According to r2SCAN+rVV10, the etch step (*Si)2(*SiCl)SiCl + HCl(g) → (*Si)2SiCl2 + *SiHCl (HCl breaking the Si-Si dimer bond) on Si(100)-(2×1) surface with every surface dimer terminated by one Cl per atom (1.18 nm² slab cell) (remark: not checked against measurements) has an E_ads before reaction (negative = bound) of -0.15 eV and a reaction energy ΔE_r from the isolated reactants to the product of -0.10 eV.
According to HSE06-D3(BJ)//r2SCAN+rVV10, the reaction O-H* + SiH2I2 → O-SiH2I* + HI (first ligand exchange) on α-cristobalite SiO2(101) surface with a single-silanol density of 4.9 nm⁻² (in-plane supercell area 1.63 nm²) (remark: not checked against measurements) has an E_ads before reaction (negative = bound) of -0.67 eV, a reaction energy after desorption of the gaseous product, relative to the separated reactants of -0.41 eV, a reaction energy ΔE, separated reactants → separated products, at the most favorable site found of -0.48 eV, a product-complex energy relative to the separated reactants (products adsorbed, not yet desorbed) of -0.76 eV and an energy needed to release the adsorbed product into the gas phase of 0.35 eV.